Simulation summary

TaW3Se7Te [#156] by HSE -> DOS near EF (about ±0.4 eV) 0.203 states/eV per atom
CaGeO3 [#15], (001)-oriented surface, film 8.0 angstroms in thickness by DFT-LDA -> IP 6.0 eV